Simulation summary

Compound, Symmetry, Method, Remark, Result
orthorhombic Ge₂Si, "Imm2, No. 44", Tersoff (force field), -, volume per atom 21.7 Å³/atom
tetragonal Cu₂MgTe₄Zr, "I4̄2m, No. 121", DFT (PBEsol), -, formation energy from the elements -0.37 eV/atom
rhombohedral F₆MnW, "R3̄, No. 148", DFT (PBEsol), -, formation energy from the elements -2.29 eV/atom
tetragonal AgClSSr, "P4/nmm, No. 129", DFT (PBEsol), without LO-TO splitting, ω_max(Γ) 269 cm^-1